Computed values

Compound; Symmetry; Case; Functional; Result
tetragonal BeCdSn2As4; I-42m; hole-type charge carriers; HSE06+SOC; "300 K Seebeck coefficient when doped to 1e+18 carriers per cubic centimeter 399 uV/K; 300 K Seebeck coefficient when doped to 1e+19 carriers per cubic centimeter 230 uV/K; 300 K Seebeck coefficient when doped to 1e+20 carriers per cubic centimeter 106 uV/K; 300 K Seebeck coefficient when doped to 1e+21 carriers per cubic centimeter 39 uV/K"
LiUO2(PO4)·4H2O; P4/n; -; r2SCAN+rVV10; "E_hull 0.0 meV atom⁻¹; atomisation energy per atom 4.64 eV atom⁻¹; density ρ 3.47 g cm⁻³; ΔHf (incl. SOC) -1.863 eV atom⁻¹"